First-principles data

| formula | space group | case | method | volume [Å³/atom] |
|---|---|---|---|---|
| HfNbO4 | C2/m, monoclinic | - | r2SCAN meta-GGA | 13.8 |
| WSSe | P3m1 | +1.5% biaxial strain in the (0001) plane | PET-OMat-S+D3(BJ) (machine-learned potential) | 19.1 |